DFT results

We ran r²SCAN on the KSmB12(211) surface (Fm-3m) and found that its surface formation energy is 2.31 J m-2.
When the ordered W0.75Mo0.25Se2(0001) surface (P-6m2) is calculated with r2SCAN+rVV10, the surface formation energy is 0.20 J m-2.
When the Mg2CoZn3(12-32) surface (R-3m) is calculated with r²SCAN, the surface formation energy is 1.36 J m-2.
When the (110) surface of half-Heusler ScPtSb (F-43m) is calculated with r²SCAN, the surface formation energy is 1.35 J m-2.
When the Sr2Au9Zn3(001) surface (C222) is calculated with r2SCAN+rVV10, the surface formation energy is 0.98 J m-2.
We ran r2SCAN+rVV10 on the ordered Sn0.5Ge0.5O2(100) surface (I-4) and found that its surface formation energy is 0.70 J m-2.
When the (201) surface of BaMnAsF (P4/nmm) is calculated with r²SCAN, the surface formation energy is 0.83 J m-2.
We ran r²SCAN on the Nb8Os(211) surface (I4/mmm) and found that its surface formation energy is 2.65 J m-2.
When the ordered In0.5Al0.5P(100) surface (P-4m2) is calculated with r²SCAN, the surface formation energy is 0.87 J m-2.
When the ordered Sr0.75Ca0.25Ge2(01-12) surface (R32) is calculated with r²SCAN, the surface formation energy is 0.65 J m-2.
When the Zn2NiSeO6(01-15) surface (R3) is calculated with r2SCAN+U, the surface formation energy is 1.19 J m-2.
When the Sr5Ag2O8(312) surface (I4/mmm) is calculated with r²SCAN, the surface formation energy is 1.06 J m-2.
When the ordered HgGe0.5Si0.5As2(100) surface (I-4) is calculated with r2SCAN+rVV10, the surface formation energy is 0.69 J m-2.
We ran r2SCAN+rVV10 on the TlTeSe2(100) surface (P-1) and found that its surface formation energy is 0.19 J m-2.
We ran r²SCAN on the (110) surface of A15 Mo3Pt (Pm-3n) and found that its surface formation energy is 3.01 J m-2.
When the CsGdBeTe3(011) surface (Cmcm) is calculated with r²SCAN, the surface formation energy is 0.28 J m-2.
When the HgGeS(001) surface (Pmmn) is calculated with r2SCAN+rVV10, the surface formation energy is 0.26 J m-2.
When the Ag2HgSnTe3S(001) surface (Cm) is calculated with r2SCAN+rVV10, the surface formation energy is 0.33 J m-2.
When the Sc5P4S(001) surface (I4/m) is calculated with r²SCAN, the surface formation energy is 0.79 J m-2.
When the LiCa3Ni(301) surface (Pnma) (treated as non-magnetic) is calculated with r²SCAN, the surface formation energy is 0.41 J m-2.
We ran r²SCAN on the NbGeH(21-31) surface (P-6m2) and found that its surface formation energy is 1.98 J m-2.
We ran r²SCAN on the La3BiO7(110) surface (Cmcm) (remark: may be polar) and found that its surface formation energy is 1.01 J m-2.
When the Ti3P(211) surface (P42/n) is calculated with r²SCAN, the surface formation energy is 2.18 J m-2.
When the (101) surface of NiRhGe4 (P4/mmm) (no spin) is calculated with r²SCAN, the surface formation energy is 0.78 J m-2.
We ran r²SCAN on the AgZn2GaSe4(110) surface (I-42m) and found that its surface formation energy is 0.38 J m-2.
When the Li4TeO5(-111) surface (P-1) is calculated with r²SCAN, the surface formation energy is 0.78 J m-2.
When the LiMg8Au6(41-56) surface (R-3) is calculated with r²SCAN, the surface formation energy is 0.91 J m-2.
When the NaSrAs(10-11) surface (P-62m) is calculated with r²SCAN (remark: may be polar), the surface formation energy is 0.68 J m-2.
When the ordered Ga0.2Al0.8Sb(152) surface (Imm2) is calculated with r2SCAN+rVV10, the surface formation energy is 0.75 J m-2.
We ran r²SCAN on the Sc2ZnSi2(311) surface (C2/m) and found that its surface formation energy is 1.36 J m-2.
When the LiAgGa2Te4(101) surface (I-4) is calculated with r²SCAN, the surface formation energy is 0.33 J m-2.
As measured, B2O3 (phase not stated) has a mean surface energy of 0.096 J/m² (solid). When the β-B2O3(310) surface (Cmc21) is calculated with r²SCAN, the surface formation energy is 0.82 J m-2.